| formula | symmetry | system | method | ionization energy [eV] |
|---|---|---|---|---|
| (1 1 0)-oriented triclinic AgV2O6 surface | P-1, triclinic | 9.9 Å thick | DFT-HSE06 | 7.85 |
| triclinic Te2As2S | P-1, triclinic | atomically thin sheet, 1 monolayer | DFT (LDA) | 5.20 |